Computed values

We ran MGGAC on Ca2HgI2O2 [C2/m, No. 12] (in the unit cell of Ca2HgO2Br2) and found that its m_h* (harmonic average over directions) is 0.562 m_0.
We ran SCAN+rVV10 on Rb8SSeTe2 [P2/m, No. 10] (remark: doubtful) and found that its m_h* (harmonic average over directions) is 2.692 m_0.
We ran r²SCAN on RaSiCl6 [R-3] (remark: doubtful) and found that its m_h* (harmonic average over directions) is 2.815 m_0.
When zinc monoxide [P3m1, No. 156] (ε_biax = +3.6% in the (0001) plane, all other strains zero) is calculated with r²SCAN, the m_h* (harmonic average over directions) is 0.516 m_0, the median of the optical transition energies is 7.130 eV, the total energy per atom referenced to zero strain is 30.77 meV per atom and the mean in-plane normal stress in the tension-positive convention is 10.65 GPa. When unstrained ZnO (wurtzite, P63mc) is measured, the hole mass is 0.59 m_e (single value).